Simulation summary

Compound & Space group & Case & Functional & Remark & Result \\
\hline
OsCl4 & Cmmm & neutral Cl vacancy (1-fold site), 30-atom cell, Os-rich & PET-OMat-S+D3(BJ) (machine-learned potential) & - & formation energy 1.31 eV \\
Ga$_4$Nb$_2$Ti & I4/mmm & point defect W$_{Ti}$, 1 in every 4 substituted & r²SCAN+D3(BJ) & - & DOS near E$_F$ (about ±0.4 eV) 0.433 states/eV per atom \\
RhIrTiMg & F$\bar{4}$3m & point defect Pt$_{Rh}$, 1 in every 8 substituted & HISS & - & DOS near E$_F$ (about ±0.4 eV) 0.234 states/eV per atom \\
VMg$_2$I$_6$ & C2/m & nanosheet, number of layers: 1 & HSE06+D3(BJ) & - & E$_{vac}$ − E$_{CBM}$ 2.51 eV \\
ScGeO & P4/nmm & (100) surface, 3.7 Å film & MACE-MPA-0 (machine-learned potential) & - & specific surface energy 0.64 J/m² \\
InRh$_4$Ti$_2$Hf & C2/m & - & r2SCAN & - & crystal density 10.52 g cm⁻³; average nearest-neighbor distance 2.692 Å; mean Hf–neighbor distance (8 nearest neighbors) 2.714 Å; mean Ti–neighbor distance (8 nearest neighbors) 2.752 Å \\
ScSb5Se3Te6 & Cm & sheet, 2 layers & r2SCAN & doubtful & E$_{vac}$ − E$_{CBM}$ 4.52 eV \\
Ni$_2$ZrSc & Fm$\bar{3}$m & - & PBEsol & - & elastic constant C$_{44}$ 45.64 GPa; Poisson's ratio from the Hill-averaged bulk and shear moduli 0.360; longitudinal acoustic velocity (polycrystalline average) 5.336 km s⁻¹; v$_t$ (polycrystal) 2.495 km s⁻¹; Debye temperature from elastic constants 335.0 K \\
Zn$_3$Ni$_2$Nb & P4/mmm & (110)-oriented surface, thickness t = 8.1 Å & PBEsol & - & DOS near E$_F$ (about ±0.2 eV) 0.596 states/eV per atom \\
6H-FeBaO$_3$ & - & point defect Ag$_{Fe}$ (site 1 of 2), 1 in every 6 substituted & r2SCAN & - & lattice parameter a 5.692 Å; unit-cell edge length c 14.01 Å; mean distance between the dopant and its 6 nearest neighbours 2.247 Å; lattice volume change on a per-atom basis 4.954 % \\
AlGa$_5$N$_4$P$_2$ & P3 & point defect V$_{N}^{0}$ (next to 1 Al and 3 Ga), calculated in a cell of 36 atoms & HSE06 & doubtful: the k-mesh, or the interpolation on it, may be too coarse & total magnetization of the cell 0.250 μ_B; max. atomic spin moment m$_s$ 0.028 μ_B \\
Al$_3$Nb$_5$ & I4/mcm & (101)-oriented surface, thickness t = 11.3 Å & PBEsol & - & DOS near E$_F$ (about ±0.2 eV) 0.919 states/eV per atom \\